Simulation summary

Sc₅TaC₄ (C2, no. 5)
functional: DFT-r2SCAN
mean surface energy of the equilibrium morphology: 1.508 J/m2
fractional area of the dominant set of symmetry-equivalent faces on the Wulff polyhedron: 54 %
flatness of the Wulff construction: 1.07
elongation of the crystal's equilibrium form: 1.02
sphericity Ψ of the equilibrium particle shape: 0.87
formation energy of a 5 nm nanoparticle: -0.472 eV/atom

K₃TaS₄ (Pnma, no. 62)
functional: derived from HSE06, and from the study of self-trapping (r2SCAN+rVV10, with the carrier's self-interaction removed)
calculated band gap minus the self-trapped hole level depth: 3.01 eV

LaMg₂PN₄ (I-42m, no. 121)
functional: DFT-r2SCAN
E_f: -1.21 eV/atom

orthorhombic SnF₂, (101) slab
functional: r2SCAN+rVV10
semi-local DFT electron affinity (EA): 2.26 eV
E_vac − E_VBM (semilocal DFT): 5.88 eV

ilmenite-type LiNbO₃ (R-3, no. 148)
functional: DFT-r2SCAN
density: 4.40 g/cm³
energy above the lowest-energy combination of other phases: 30 meV/atom
cohesive energy: 6.06 eV/atom
measured: LiNbO3 (trigonal, R3c): density 4.64 g/cm³ (X-ray density)

Ac₃CoO₆ (Cmc2₁, no. 36)
functional: HSE06, on the structure from r2SCAN, of the electrons alone, at long wavelengths
birefringence: 0.080
refractive index: 1.990

Th4As3Se (Pmmm)
functional: r2SCAN+rVV10
K0: 108 GPa

Fe₂Co₃Ge (P-3m1, no. 164)
functional: DFT-r2SCAN
density: 8.65 g/cm³
energy above the lowest-energy combination of other phases: 1 meV/atom
cohesive energy: 4.76 eV/atom
DOS at the Fermi level: 0.20 per eV per atom

stibnite-type BiSbSe₃
functional: G₀W₀@r2SCAN (with r2SCAN's spin-orbit coupling added)
calculated G0W0+SOC direct–fundamental gap difference: 0.06 eV

Fe5Al2Ge (I4/mmm)
functional: DFT-r2SCAN
atomic volume: 12.5 Å³/atom

K2NiF4-type Sr₂TiO₄
functional: r2SCAN+rVV10
K0: 144 GPa

Sr₂Fe₂Ge₂N (C2/m, no. 12)
functional: DFT-r2SCAN
density: 5.41 g/cm³
energy above the lowest-energy combination of other phases: -8 meV/atom
cohesive energy: 4.18 eV/atom
DOS at the Fermi level: 0.26 per eV per atom

Pb2Te3 (C2/c)
functional: DFT-HSE06
calculated direct band gap: 0.84 eV

tetragonal Nb₅Ge₃, (101) slab
functional: DFT-r2SCAN
surface energy: 1.94 J/m2

Co₁₇Ni₁₂ (I-43m, no. 217)
functional: DFT-r2SCAN
density: 9.02 g/cm³
energy above the lowest-energy combination of other phases: 100 meV/atom
cohesive energy: 4.59 eV/atom
DOS at the Fermi level: 0.85 per eV per atom

Rb2CaF4 (I4/mmm)
functional: r2SCAN+rVV10
net magnetization: 0.00 Bohr magnetons per atom